Computed values

compound & space group & method & bulk modulus [GPa] \\
\hline
BaTi2As2O & P4/mmm, No. 123 & r²SCAN & 80 \\